Calculated properties

Compound  Symmetry  Case  Functional  Result
tetragonal NaLaThRuAsO$_2$Te  P4/nmm  -  DFT-r2SCAN  ω$_{log}$ (r2SCAN) 13.6 meV; r2SCAN London penetration depth λ$_L$ in the clean limit 156 nm; r2SCAN superconducting coherence length in the clean limit 108 nm; Fermi-surface variation of the superconducting energy gap Δ calculated with r2SCAN 14 %; electron–phonon coupling constant times mean square phonon energy in r2SCAN 219 meV²
cubic ZrAuGa  F$\bar{4}$3m  temperature: 900, bands: hse06, carriers: holes, doping: 19  strained cells' stresses (r2SCAN)  longitudinal modulus used as AMSET input 201 GPa
LiBa2ReN4  P21/m  -  DFT-r2SCAN  magnetization M 0.0 Bohr magnetons per atom
β-VO(PO$_4$)  -  temperature: 300  r2SCAN+U  r²SCAN+U Boltzmann transport lattice thermal conductivity κ$_{lat}$ along [001] at room temperature 3.54 W/m-K